Crystal, Symmetry, Functional, Spectral reflectance R(λ) at 450 nm [%], Spectral reflectance R(λ) at 550 nm [%], Spectral reflectance R(λ) at 633 nm [%], Spectral reflectance R(λ) at 650 nm [%]
Ca3Ag6In5, "Immm, no. 71", DFT (r2SCAN), 60, 67, 65, 66
Sc6Zn5Ge, "Cmmm, no. 65", DFT (r2SCAN), 47, 52, 55, 55
Sr2CaPt4In3, "P-4m2, no. 115", DFT (r2SCAN), 38, 53, 58, 58
KB6, "Pm-3m, no. 221", DFT (r2SCAN), 10, 0.0, 68, 73